DFT results

We ran DFT (r2SCAN) on Ca2YTaO6 (P2_1/c) and found that its energy above hull is 2 meV/atom, its cohesive energy is 6.80 eV/atom, its density is 5.67 g/cm³ and its formation energy with spin-orbit coupling is -3.471 eV/atom.
We ran r2SCAN with HSE06 band edges on N_Se in defect chalcopyrite HgAl2Se4 (I-4) (at the defect's most favorable μ limit) (remark: further charges may be stable) and found that its formation energy with Fermi level in mid gap is 2.57 eV.
When Te_F in SrCuTeF (P4/nmm) is calculated with r2SCAN with HSE06 band edges, the transition level above valence band (0/-1) is 0.20 eV and the transition level below conduction band (0/-1) is 2.34 eV.
We ran DFT (r2SCAN) on the (20-1) surface of MnTa2Se4 (C2/m) (ending in Se over Se and Ta) and found that its work function is 4.6 eV.